Simulation summary

DD-PBE0 on HSE06 geometries predicts that an O vacancy (V_{O}) in monoclinic HfO2 (P2_1/c, No. 14) (charge +1, spin 1/2, on the O site with 3 Hf at a mean 2.08 Å, about C1 symmetry, nucleus: Hf with 7 O at 2.04 to 2.25 Å, 3.39 Å from the atom with the most spin) (remark: hardly checked against measurements for such a metal; the orbital term is left out, and may be large; the isotropic part lacks core polarization) has a ¹⁷⁷Hf Fermi contact hyperfine interaction of 14.7 MHz and a dipolar ¹⁷⁷Hf hyperfine coupling constant T (A∥ = a_iso + 2T) of 0.41 MHz.
DD-PBE0 on HSE06 geometries gives a C–vacancy defect pair (C_{O}–V_{O}) in HfZrO4 (Pc, No. 7) (polar orthorhombic phase, Hf and Zr in alternate (001) planes, charge -1, spin 1/2, on the O site with 1 Hf and 2 Zr at a mean 2.11 Å and the O site with 2 Hf and 2 Zr at a mean 2.19 Å, about C1 symmetry, nucleus: Hf with 6 O at 2.09 to 2.29 Å and 1 C at 2.15 Å, 6.14 Å from the atom with the most spin) (remark: this charge is never the stable one; the isotropic part lacks core polarization) a ¹⁷⁷Hf Fermi contact hyperfine interaction of 41.1 MHz and a dipolar ¹⁷⁷Hf hyperfine coupling constant T (A∥ = a_iso + 2T) of 1.47 MHz.
r2SCAN on HSE06 geometries predicts that a vacancy of O in HfSiO4 (I41/amd) (charge +1, spin 1/2, about Cs symmetry, nucleus: Hf with 7 O at 2.02 to 2.26 Å, 3.74 Å from the atom with the most spin) (remark: this charge is never the stable one; the isotropic part lacks core polarization) has a ¹⁷⁷Hf Fermi contact hyperfine interaction of 18.0 MHz and a dipolar ¹⁷⁷Hf hyperfine coupling constant T (A∥ = a_iso + 2T) of 3.66 MHz.